## Mg2CdHgI8 in Pm
PBE0 results
remark: doubtful: it includes the strain energy of another functional's geometry
energy of mixing from MgHgI4 and MgCdI4 in the P21/m structure: 0.003 meV/atom